When the etch step *HfCl + HCl(g) → *HfCl-Cl + H (on 1 O) (HCl splitting its H-Cl bond; once the site has reacted with 1 HCl) on clean (-111)-oriented slab of monoclinic HfO<sub>2</sub> (cell area 1.31 nm²) is calculated with RPBE//r2SCAN+rVV10 (remark: not checked against measurements; a higher saddle may lie on the way; a lower path may exist; other bonds change too; the product isn't quite the equation's; the saddle covers only a later part of the step; the saddle covers only part of the step), the activation energy of the reverse reaction is 0.45 eV.